DFT results

Q: What does r2SCAN+rVV10 give for the (0001) BaAuAs surface (P63/mmc) (terminated by half a plane of Ba over AuAs)?
A: The outward displacement of the outermost Ba atoms relative to the slab centre is -0.37 Å.